Computed values

compound; space group; case; method; remark; result
gas-phase ion-pair formation e⁻ + Fe(CO)4(CNMe) → Fe(CO)3(CNMe)⁻ + CO⁺ + e⁻; -; CNMe: methyl isocyanide; PBE0-D3(BJ)//ωB97X-D3(BJ); "not checked against measurements; the double hybrid and the other functionals disagree"; thermodynamic threshold energy at 0 K 13.95 eV
CH2CH2OH adsorbed on Ru(0001) precovered with 1.3 PhEt per nm²; -; 1.59 nm² cell, PhEt: ethylbenzene; rev-vdW-DF2; -; "net Bader charge of the adsorbate -0.30 e; adsorbate-induced work function change -0.20 eV; largest harmonic frequency of the adsorbed species 3442 cm-1"
amorphous InGaZnO4 of low density (4.75 g/cm³); -; "O atom (bonded to 2 In, 1 Ga and 1 Zn; 3.48 Å from the defect) at an O vacancy (charge 0; the missing O was bonded to 3 In; nearest metals In at 1.9 Å, In at 2.0 Å, In at 3.0 Å, Zn at 3.3 Å and In at 3.6 Å)"; r²SCAN; "not checked against measurements; a learned potential made the glass; with the core hole its sign may differ"; "initial-state chemical shift of the O 1s binding energy from its mean in the defect-free film 0.30 eV; initial-state chemical shift of the O 1s XPS binding energy from the same atom's defect-free value -0.26 eV"
aqueous Si–O bond cleavage by H2O, assisted by HF, in the low-k organosilicate model cluster Si(CH3)(OH)2-OSiH3; -; 3 further explicit waters, etchant at 1 mol/L, an alternative to the lowest path found, associative path; LC-ωPBE-D3(BJ)/SMD//B3LYP-D4; this method missed its lab check; largest free energy barrier at 25 °C measured from the reactants or any preceding minimum 102.1 kJ mol⁻¹
baddeleyite (ZrO2); -; Si_Zr defect, charge -1, spin 1/2, about C1 symmetry, nucleus: Si with 3 O at 1.66 to 1.69 Å, part of the defect and with the most spin; HSE06; the isotropic part lacks core polarization; "smallest-magnitude principal value of the ²⁹Si hyperfine tensor -1579 MHz; intermediate-magnitude principal value of the ²⁹Si hyperfine tensor -1580 MHz; largest-magnitude principal component of A(²⁹Si) -1761 MHz"
bare W(110) slab; -; one impact of a neutral 5 eV Cl atom, incident along the normal, aimed at a point 0.1 Å from the highest W atom, on a line that passes 0.10 Å from W at the top and 1.48 Å from W 2.1 Å below the top, slab at 0 K, at the moment of the greatest force on the projectile; r2SCAN molecular dynamics; one trajectory, not a mean; "force on the bombarding species 37.2 eV/Å; projectile distance to the closest tungsten atom 1.68 Å; instantaneous penetration depth of the projectile from the topmost host atom (negative above it) -1.69 Å; E_kin,proj 0.09 eV"
aqueous Si-C bond breaking with water as the reactant (Si(OH)3-CH2SiH3 cluster for SiC or SiCO); -; 2 further explicit waters, in pure water, direct path with no adduct; ωB97M-V/SMD//B3LYP-D4; this method missed its lab check; "G(reactant complex) − G(separated reactants) at 25 °C 14.1 kJ mol⁻¹; Gibbs energy of the transition state relative to the separated reactants (Si-O forms, Si-C breaks and H transfer, 25 °C) 191.4 kJ/mol; Gibbs energy ΔG of the post-reactive complex relative to the reactants at infinite separation (25 °C) -69.8 kJ mol⁻¹"
gaseous TiCl2(NH2)⁻; -; triplet, anion of: amidodichlorotitanium; ωB97M-V//ωB97X-D3(BJ); the singlet is spin-contaminated, so the true gap may differ much; singlet energy relative to the triplet (without ZPE) 0.18 eV
amorphous hydrogenated silicon carbide (a-SiC:H) containing 42 at.% hydrogen (Si40C44H60 model); -; reaction Si-CH3 + H2 → Si-H + CH4 of one molecule with one Si-CH3 bond, lowest found in a search over such bonds; r2SCAN on r2SCAN+rVV10 geometries; "barely checked against measurements; the glass is a bond-switching model; probably about 0.2 eV too low, to judge by coupled cluster on molecules"; transition-state energy relative to the gas-phase molecule and pristine glass 2.68 eV
bond-breaking step that turns adsorbed SiH3I into adsorbed SiH3 plus iodine adatom on Ni/Si-terminated NiSi(111); -; -; rev-vdW-DF2; the saddle is mainly another motion than the bond's breaking; "Si–I distance in the transition state, breaking bond 2.50 Å; imaginary frequency of the transition state (magnitude, rigid slab) 68 cm-1; net charge on the adsorbate at the saddle point (Bader partitioning) 0.01 e; zero-point energy contribution to the forward activation barrier -0.02 eV"
zirconium-doped HfO2, monoclinic P21/c polymorph, 25% cation-site doping; -; stress-free, one quasi-random Hf24Zr8O64 cell; r2SCAN+rVV10; not checked against measurements; "Hill bulk modulus, BH 186 GPa; Hill shear modulus, GH 102 GPa"
amorphous SiO2 with 4.1 OH per nm²; -; etch step (*O)3SiF + HF(g) → (*O)2SiF2 + *OH (HF breaking the Si-O back bond), at a site where one Si atom starts bonded to F at 1.58, O at 1.60, O at 1.61, O at 1.63 Å, 1.45 nm² cell; r2SCAN+rVV10; "one patch of a glass that a learned potential made; one site of one small amorphous model; the reference surface relaxed to a lower form; the surface is metastable, as it has a lower form"; "zero-point vibrational energy correction to the barrier from the adsorbed state -0.08 eV; ZPE correction to ETS (referenced to separated reactants) 0.00 eV; zero-point correction to the adsorption energy before reaction 0.08 eV; zero-point correction to ΔEr, infinitely separated reactants to product 0.09 eV"
Y-doped wurtzite GaN with Y on 16.7% of cation sites; -; (0001) film at +2% biaxial strain, one quasi-random Ga40Y8N48 cell; HSE06 on r2SCAN+rVV10 geometries; this method missed its lab check; computed electronic band gap (counting any defect levels) 2.86 eV
chlorine transfer from adsorbed SiCl3OCH(CH2N(CH3)2)(CH3) to the Ni-terminated δ-Ni2Si(100) surface (b < a < c cell) leaving adsorbed SiCl2OCH(CH2N(CH3)2)(CH3); -; -; rev-vdW-DF2; "this method missed its lab check; it probably has a faster way to split; DFT didn't follow the whole path"; "activation energy from the adsorbed reactant 0.24 eV; ETS − E(gas-phase reactant) -1.49 eV"
isolated cadmium atom on a free-standing hexagonal BN monolayer with a single boron vacancy; -; -; RPBE on r2SCAN+rVV10 geometries; the same calculation in r2SCAN+rVV10 missed its lab check; "binding energy at the global-minimum site with respect to the free atom, positive if bound 2.19 eV; energy of the transition state for crossing the sheet, with the free atom as zero -0.37 eV; energy of the most strongly bound site measured from the adatom state on the pristine sheet -2.31 eV; energy change from an adatom on the pristine sheet to the transition state for crossing the sheet -0.49 eV"
gas-phase dissociative ionization e⁻ + SiMe(OMe) → SiMe⁺ + OCH3 + 2 e⁻; -; -; PBE0-D3(BJ)//ωB97X-D3(BJ); not checked against measurements; thermodynamic threshold energy at 0 K 11.57 eV
cubic Pt; Fm-3m; indium on a platinum site at a coherent twin boundary (CTB) on (111); r²SCAN; -; "Bader charge of In at the site nearest the fault plane 1.16 e; dNN(In), site closest to fault plane 2.801 Å; Bader charge on In in the bulk-like region far from the fault 1.17 e; nearest-neighbor distance of In far from the fault 2.795 Å; relaxation volume far from the fault 3.4 Å3"
CH2CH* ⟶ CH2C* + H* at the Si-terminated (011) facet of PtSi (lattice constants b < a < c); -; -; harmonic transition-state theory on rev-vdW-DF2; this method missed its lab check on barriers; "log10 k_fwd (s⁻¹) at 200 °C -7.0; log10 k_fwd (s⁻¹) at 300 °C -3.4; log10 k_fwd (s⁻¹) at 400 °C -0.9"
diamond cubic Si; Fd-3m; Zn_Si–Ga_Si complex, charge 0, spin 1/2, about Cs symmetry, nucleus: Si with 3 Si at 2.34 to 2.37 Å and 1 Ga at 2.38 Å, 4.53 Å from the atom with the most spin, mean of 2 alike; DD-PBE0 on HSE06 geometries; probably depends on the cell's size; atomic spin population (Voronoi partitioning) 0.018 electrons
interstitial H in amorphous Ga2O3; -; 180-atom sample no. 8; DD-PBE0; "a learned potential made the glass; not checked against measurements"; "E_CBM − ε(+1/-1) for the lowest-energy site at each q (hydride only at q = -1) 0.41 eV; CTL (+1/-1) depth from the CBM, most stable site at each charge 0.41 eV"
hydroxylated m-HfO2(-111) slab with 2.3 singly coordinated and 2.3 bridge-bonded OH groups per nm² of surface; -; "N atom (in C6H18HfN3; bonded to 2 C and Hf) of reacted Hf(NMe2)4 (split into C6H18HfN3 (on Hf and O) and C2H7N (with H from the slab, with no bond to the surface)), coverage 0.76 per nm²"; r2SCAN ΔSCF on r2SCAN+rVV10 geometries; "its lab check passed, but had no case like this; other products may be lower"; N 1s binding energy (referenced to the vacuum level of the adsorbate-free surface, calibrated to one measured line) 402.60 eV
one Sb atom on free-standing monolayer 1H-WSe2 with a vacancy of one W and all its six Se neighbours; -; -; RPBE on r2SCAN+rVV10 geometries; "the same calculation in r2SCAN+rVV10 missed its lab check; the empty opening is metastable"; "binding energy at the global-minimum site with respect to the free atom, positive if bound 5.63 eV; energy of the most strongly bound site measured from the adatom state on the pristine sheet -5.71 eV"
amorphous indium gallium oxide with an atomic In:Ga ratio of 1:2; -; O atom (bonded to 3 Ga at 1.82 to 1.96 Å), defect-free, quenched sample 1; LAK on r2SCAN geometries; "such values missed their lab check; a learned potential made the glass"; ¹⁷O QCC (C_Q) 4.37 MHz
lanthanum- and hydrogen-doped tetragonal ZrO2 (space group P42/nmc) with La on 6.25% of the cation sites and H on 3.12% of the anion sites; -; stress-free, one quasi-random Zr30La2O62H2 cell; r2SCAN+rVV10; -; unit-cell volume per cation site 34.23 Å3